With HSE06, we obtain for interstitial Ni in wurtzite GaN (space group P63mc) (in its lowest form at each charge) (remark: not checked against measurements) a transition level above valence band (+2/+1) of 1.26 eV, a pressure coefficient of the transition level's height above the valence band (+2/+1) of 8 meV/GPa and a pressure coefficient of the transition level's depth below the conduction band (+2/+1) of 31 meV/GPa.
Calculations on adsorbed CH₃NCH₂ on the Si termination of C49-TiSi₂(021) (indexed with a < c < b) with rev-vdW-DF2 (remark: this method missed its lab check on binding energies) yield a harmonic free energy of adsorption at 10 Pa (200 °C) of -0.30 eV, a harmonic free energy of adsorption at 10 Pa (300 °C) of -0.02 eV and a harmonic free energy of adsorption at 10 Pa (400 °C) of 0.25 eV.
Calculations on the surface reaction W(C₂H₅)F_ads → W(C₂H₅)_ads + F_ads on single-crystal W(110) with harmonic transition-state theory on r2SCAN+rVV10//rev-vdW-DF2 (remark: the same calculation in rev-vdW-DF2 missed its lab check on barriers) yield a log10 of the forward rate constant in s⁻¹ (200 °C) of 0.5, a log10 of the forward rate constant in s⁻¹ (300 °C) of 2.6, a log10 of the forward rate constant in s⁻¹ (400 °C) of 4.1 and a log10 of the backward rate constant in s⁻¹ (300 °C, per site at unit coverages) of 10.2.
With r2SCAN, we obtain for an In atom (bonded to 6 O; 3.47 Å from the defect) at interstitial H (charge -1; as H on metal; nearest metals In at 1.8 Å, Ga at 2.3 Å, Ga at 2.9 Å, In at 3.0 Å and Ga at 3.2 Å) in amorphous In-Ga oxide (In:Ga = 1:1) (remark: such values missed their lab check, which had only other elements; a learned potential made the glass; usually not the lowest form at this charge) a quadrupole coupling C_Q of ¹¹⁵In of -196 MHz and a field-gradient asymmetry η of 0.31.
With r2SCAN, we obtain for hydrogen interstitial (H_i) in a-In-Ga-Zn-O with In:Ga:Zn = 3:1:2 (H in a hydroxyl, charge state q = +1, hydroxyl O attached to Zn at 2.08 Å and to In at 2.16 Å, next O 1.97 Å from this H) (remark: a learned potential made the glass; this method's wavenumbers just missed their lab check) a harmonic O-H stretch wavenumber of 3501 cm-1, a O-H bond length of 0.976 Å and a Bader charge of H of 0.57 e.
With r2SCAN-D4//ωB97X-D3(BJ), we obtain for the gas-phase dissociative ionization e⁻ + Al(OEt) → Al⁺ + OEt + 2 e⁻ (remark: not checked against measurements; a structure keeps a stray imaginary mode) a thermochemical threshold energy at 0 K of 10.93 eV.
With HSE06, we obtain for interstitial H near the interface of Si3N4 on Si(001) (0.3 Å into the Si from interface 2, bonded to 1 N at charge +1, bonded to 1 Si at charge -1) (remark: one site in one model) a net spin moment (charge state -1) of 0.00 μB, a length of the H atom's shortest bond, to Si (charge state -1) of 1.483 Å and an intrinsic atomic orbital (IAO) charge of the H atom (charge state -1) of -0.14 e.
With LAK on r2SCAN geometries, we obtain for Pb-doped SnO₂ (P42/mnm, 6.25% of Sn sites substituted, 1.7×10²¹ cm⁻³) (neutral dopants in a periodic supercell, undoped r2SCAN lattice parameters, without SOC) (remark: not checked against measurements) a computed band gap of the undoped host of 2.191 eV and a computed gap between the doped cell's filled and empty bands (at the sampled k-points) of 1.998 eV.
Calculations on an In atom (bonded to 6 O at 2.08 to 2.45 Å) in amorphous mixed oxide of indium, gallium and zinc in the atomic proportions 5:1:6 (defect-free, melt-quenched sample 3) with HSE06 on r2SCAN geometries (remark: such values missed their lab check, which had only other elements; a learned potential made the glass) yield a quadrupole coupling C_Q of ¹¹⁵In of 241 MHz.
Calculations on the etch step (*O)3SnF + HCl(g) → (*O)2SnClF···*OH (HCl adding across the Sn-O back bond; Sn in place of the reacting Si atom) on α-cristobalite SiO₂(101) slab terminated by 4.9 single Si–OH groups per nm² of surface (in-plane cell area of 1.63 nm²) with HSE06-D3(BJ)//r2SCAN+rVV10 with a ωB97M-V cluster correction (remark: r2SCAN+rVV10 missed its lab check on barriers) yield an activation barrier (from the adsorbed state) of 0.38 eV, a transition-state energy (relative to the separated reactants) of -0.10 eV and a reverse barrier of 0.92 eV.
Calculations on an O atom (neighbours Zn at 1.92 Å (which has 4 O), Zn at 1.94 Å (4 O), In at 2.04 Å (5 O)) in reduced-density amorphous InGaZnO₄ (ρ = 4.75 g cm⁻³) (pristine structure from quench run 1, 1 eV line broadening, absolute energy scale set by the measured peak of ZnO) with r2SCAN with half a core hole (remark: not checked against measurements; a learned potential made the glass) yield a peak cross-section of the O K-edge absorption (1st of 3 peaks) of 0.83 Mb, a peak cross-section of the O K-edge absorption (2nd of 3 peaks) of 1.03 Mb and a peak cross-section of the O K-edge absorption (3rd of 3 peaks) of 0.57 Mb.
With HSE06 on r2SCAN+rVV10 geometries, we obtain for polar orthorhombic (Pca21) ZrO2 with Gd on 6.25% of the cation sites and compensating vacancies on 1.56% of the O sites (clamped to the polar phase's (001) plane at +3% biaxial strain, in its own lowest orientation, one quasi-random Zr30Gd2O63 cell) (remark: not checked against measurements) an energy relative to the polar Pca21 film of -24.4 meV per formula unit.
Calculations on the reaction B-C + NH3 → B-NH2 + H-C of one molecule with one B-C bond in non-crystalline SiBCN with 8 atom % H (represented by Si₂₈B₂₄N₅₄C₈H₁₀) (for one typical 1.62 Å bond joining the target B (neighbors: 2 N, 1 C) to the leaving C (neighbors: 3 B, 1 Si, angles to this bond 104°, 113° and 133°)) with PBE0-D3(BJ) on r2SCAN+rVV10 geometries (remark: barely checked against measurements; the glass is a bond-switching model; this glass's gap and easiest reactions may be those of defects; probably about 0.2 eV too low, to judge by coupled cluster on molecules) yield a transition-state energy (relative to the free gas and the empty glass) of 2.08 eV.
With PBEsol on r2SCAN+rVV10 geometries, we obtain for a free-standing β-Ga₂O₃ (-201) slab (C2/m phase) with 6 cation layers (12.2 × 3.0 × 5.8 Å cell setting, 2×1 lateral supercell, uptake of 1 H₂O per 45 Å² of each surface) (remark: not checked against measurements) an energy relative to the bulk β (C2/m) phase and free H2O at 0 K of 101.9 meV per cation.
Calculations on the adsorbed product of the step O-H* + O-AlMe2* → (O)2AlMe* + CH4 (earlier: AlMe3 monomer binds at O-H and loses Me as CH4) on hydroxylated alpha-phase Al₂O₃ (0001) with 15.3 × 10¹⁴ bridging OH groups per cm² (adsorbed at a surface density of 0.73 × 10¹⁴ per cm²) with r2SCAN on r2SCAN+rVV10 geometries (remark: the product may have lower forms) yield a shift of the vacuum level by the adsorbate (relative to the adsorbate-free surface) of 0.38 eV.
With r2SCAN, we obtain for an O atom (bonded to 2 In and 2 Zn; 3.51 Å from the defect) at an O vacancy (charge +2; the missing O was bonded to 2 In and 2 Zn; nearest metals Zn at 2.4 Å, In at 2.4 Å, In at 2.4 Å, Zn at 2.9 Å and Zn at 3.4 Å) in amorphous mixed oxide of indium, gallium and zinc in the atomic proportions 1:1:4 (remark: such values missed their lab check; a learned potential made the glass) a quadrupole coupling C_Q of ¹⁷O of 2.24 MHz and a field-gradient asymmetry η of 0.61.